First-principles data

* Bi4Se3S3 in P21/m: mBJ computed E_g (mBJ) 1.62 eV
* RaBaTe4 in I422: mBJ computed E_g (mBJ) 1.00 eV